1. L12 Cu$_3$Ag (#221): r2SCAN volume 12.9 Å³ per atom
2. ScGa4AlSb6 (P3m1): PET-OMAD-S (machine-learned potential) volume 29.6 Å³ per atom